DFT results

| formula | symmetry | theory | result |
|---|---|---|---|
| YPd4In3 intermetallic | P4/mmm, No. 123 | DFT (r2SCAN) | interband ε_2 at 0.5 eV 41; interband ε_2 at 0.75 eV 18; interband ε_2 at 1 eV 11; interband ε_2 at 1.25 eV 14; interband ε_2 at 1.5 eV 14; interband ε_2 at 2 eV 9.1 |
| MgRuPtSn intermetallic | Pmmm, No. 47 | DFT (r2SCAN) | interband ε_2 at 0.5 eV 45; interband ε_2 at 0.75 eV 30; interband ε_2 at 1 eV 18; interband ε_2 at 1.25 eV 17; interband ε_2 at 1.5 eV 16; interband ε_2 at 2 eV 22 |
| BaAu2Bi4 intermetallic | P42/mnm, No. 136 | r2SCAN+rVV10 | interband ε_2 at 0.5 eV 43; interband ε_2 at 0.75 eV 24; interband ε_2 at 1 eV 32; interband ε_2 at 1.25 eV 34; interband ε_2 at 1.5 eV 31; interband ε_2 at 2 eV 30 |
| ordered Hf1.5Zr1.5In | Pmmm, No. 47 | DFT (r2SCAN) | interband ε_2 at 3 eV 14; interband ε_2 at 5 eV 6.8 |
| SrAg4Al6 intermetallic | P-6m2, No. 187 | DFT (r2SCAN) | interband ε_2 at 0.5 eV 124; interband ε_2 at 0.75 eV 66; interband ε_2 at 1 eV 54; interband ε_2 at 1.25 eV 37; interband ε_2 at 1.5 eV 34; interband ε_2 at 2 eV 22 |
| Ba2Ag6ZnSn intermetallic | R-3m, No. 166 | DFT (r2SCAN) | interband ε_2 at 3 eV 6.5; interband ε_2 at 5 eV 3.8 |
| Mg2TiRh4Ga intermetallic | P4/mmm, No. 123 | DFT (r2SCAN) | interband ε_2 at 0.5 eV 38; interband ε_2 at 0.75 eV 33; interband ε_2 at 1 eV 29; interband ε_2 at 1.25 eV 27; interband ε_2 at 1.5 eV 22; interband ε_2 at 2 eV 20 |
| BaCaPt10 | Pmmm | DFT (r2SCAN) | interband ε_2 at 3 eV 11; interband ε_2 at 5 eV 5.8 |
| yttrium rhodium gallium silicide (Y3RhGa3Si2) | P-62m, No. 189 | DFT (r2SCAN) | interband ε_2 at 0.5 eV 18; interband ε_2 at 0.75 eV 13; interband ε_2 at 1 eV 12; interband ε_2 at 1.25 eV 19; interband ε_2 at 1.5 eV 21; interband ε_2 at 2 eV 21 |
| zirconium telluride (Zr3Te2) | I4/mmm, No. 139 | r2SCAN+rVV10 | interband ε_2 at 0.5 eV 13; interband ε_2 at 0.75 eV 12; interband ε_2 at 1 eV 16; interband ε_2 at 1.25 eV 8.4; interband ε_2 at 1.5 eV 12; interband ε_2 at 2 eV 8.8 |
| Nb3PtN | Cmcm | DFT (r2SCAN) | interband ε_2 at 3 eV 17; interband ε_2 at 5 eV 12 |
| La12Ni6P | Im-3 | DFT (r2SCAN) | interband ε_2 at 3 eV 13; interband ε_2 at 5 eV 5.7 |
| strontium zirconium antimonide (SrZrSb2) | R3m, No. 160 | r2SCAN+rVV10 | interband ε_2 at 3 eV 9.7; interband ε_2 at 5 eV 8.2 |
| Zr6PdZn intermetallic | I4/mmm, No. 139 | DFT (r2SCAN) | interband ε_2 at 3 eV 12; interband ε_2 at 5 eV 9.5 |
| LaCo2Ga9 intermetallic | P6/mmm, No. 191 | DFT (r2SCAN) | interband ε_2 at 3 eV 24; interband ε_2 at 5 eV 12 |
| Dy3Cu4Si4 | Immm | DFT (r2SCAN) | interband ε_2 at 3 eV 17; interband ε_2 at 5 eV 10 |